First-principles data

Task: estimate the r2SCAN meta-GGA result for Li2B2S5 (No. 63).
Answer: m*h,∥c 0.81 m_e, hole effective mass along [100] 7.9 m_e and mh* along b 23 m_e

Q: What does r2SCAN meta-GGA give for KBa3NbO6 (No. 167)?
A: The basal-plane hole effective mass is 7.0 m_e and the m*h,∥c is 9.7 m_e.